Calculated properties

Calculations on gaseous Fe3(CO)9S2 (from the P-1 polymorph, 2 formula units per primitive cell) with r²SCAN on an unrelaxed geometry taken from a crystal yield a S = 7 − S = 0 energy difference of 1583 kJ/mol.